First-principles data

Calculations on the (100) surface of PbSn2S2Se [Cmc21] (11.3 Å film) with DFT (PBEsol) yield a valence band maximum below the vacuum level of 4.49 eV.
With hybrid DFT (HSE06), we obtain for the trigonal Rb3HCl2 (11-20) surface [P-3m1] (9.0 Å thick) a valence band maximum below the vacuum level of 4.46 eV.
With DFT (r2SCAN), we obtain for the (001) surface of Cs2MnSnTe4 [Fddd] (12.7 Å film) a valence band maximum below the vacuum level of 4.39 eV.
Measurements on SnS2 (P-3m1) find an ionisation energy of 6.44 eV (single crystal, 300 K, slight surface contamination, possible band bending, XPS). Calculations on the tetragonal SnS2 (110) surface [I-42d] (8.1 Å thick) with sX-LDA yield a valence band maximum below the vacuum level of 7.23 eV.
With AM05, we obtain for the (001) surface of Na2AgCl3 [I4/mmm] (8.3 Å film) a valence band maximum below the vacuum level of 4.68 eV.
With DFT (PBEsol), we obtain for the rhombohedral MoBiF6 (10-10) surface [R-3] (4.9 Å thick) a valence band maximum below the vacuum level of 4.75 eV.
Calculations on a sheet of Mo3S2SeTe3 [Cm] (1 layer) with mTASK (remark: doubtful) yield a valence band maximum below the vacuum level of 5.40 eV.
With hybrid DFT (HSE06), we obtain for the monoclinic ScInGa2N4 (010) surface [C2/m] (7.8 Å thick) a valence band maximum below the vacuum level of 4.82 eV.